compound & space group & system & theory & remark & result \\
\hline
TaWMo3S10 & Cm & two-dimensional structure, 1 layer & rVV10 & - & energy of cleavage 0.49 J m-2 \\
AlP3 & - & slab cut parallel to the (10-11) plane, about 10 Å thick, with In for the outermost Al & hybrid DFT (HSE06) & doubtful: this k-mesh is coarse for a metal & electron affinity χ 3.58 eV \\